RuNi (P3m1), (11-20) surface, 7.9 Å film; HISS; electronic DOS in a window of about ±0.2 eV centered on the Fermi energy: 0.642 states/eV per atom